triclinic C6H16N2O7P2Zn (space group #2) by r2SCAN + SOC -> valence spin splitting 0.00 meV, valence spin splitting coefficient α 0.00 eV Å, conduction spin splitting 0.00 meV, conduction spin splitting coefficient α 0.00 eV Å
monoclinic Pd(NO3)2·2H2O (space group #14) by r2SCAN + SOC -> valence spin splitting 0.00 meV, valence spin splitting coefficient α 0.00 eV Å, conduction spin splitting 0.00 meV, conduction spin splitting coefficient α 0.00 eV Å
trigonal Cs3Ac(AsO4)2 (space group #164) by r2SCAN + SOC -> valence spin splitting 0.00 meV, valence spin splitting coefficient α 0.00 eV Å, conduction spin splitting 0.00 meV, conduction spin splitting coefficient α 0.00 eV Å
cubic Cs2ZnOs(CN)6 (space group #225) by r2SCAN + SOC -> valence spin splitting 0.00 meV, valence spin splitting coefficient α 0.00 eV Å, conduction spin splitting 0.00 meV, conduction spin splitting coefficient α 0.00 eV Å
tetragonal K2Li2TiS4 (space group #132) by r2SCAN + SOC -> valence spin splitting 0.00 meV, valence spin splitting coefficient α 0.00 eV Å, conduction spin splitting 0.00 meV, conduction spin splitting coefficient α 0.00 eV Å
monoclinic SrLaAgSe3 (space group #11) by r2SCAN + SOC -> valence spin splitting 0.00 meV, valence spin splitting coefficient α 0.00 eV Å, conduction spin splitting 0.00 meV, conduction spin splitting coefficient α 0.00 eV Å
triclinic KSb2(PO4)(SO4)2 (space group #2) by r2SCAN + SOC -> valence spin splitting 0.00 meV, valence spin splitting coefficient α 0.00 eV Å, conduction spin splitting 0.00 meV, conduction spin splitting coefficient α 0.00 eV Å
monoclinic CaPb2O2Br2 (space group #12) by r2SCAN + SOC -> valence spin splitting 0.00 meV, valence spin splitting coefficient α 0.00 eV Å, conduction spin splitting 0.00 meV, conduction spin splitting coefficient α 0.00 eV Å
CaBiO3 (space group R3) by r2SCAN + SOC -> valence spin splitting 6 meV, conduction spin splitting 13 meV, conduction spin splitting coefficient α 0.19 eV Å
rhombohedral Cs2TlRh3F12 (space group #166) by r2SCAN + SOC -> valence spin splitting 0.00 meV, valence spin splitting coefficient α 0.00 eV Å, conduction spin splitting 0.00 meV, conduction spin splitting coefficient α 0.00 eV Å
monoclinic Ca6Sb2AsP (space group #14) by r2SCAN + SOC -> valence spin splitting 0.00 meV, valence spin splitting coefficient α 0.00 eV Å, conduction spin splitting 0.00 meV, conduction spin splitting coefficient α 0.00 eV Å
orthorhombic SrCa2WN4 (space group #61) by r2SCAN + SOC -> valence spin splitting 0.00 meV, valence spin splitting coefficient α 0.00 eV Å, conduction spin splitting 0.00 meV, conduction spin splitting coefficient α 0.00 eV Å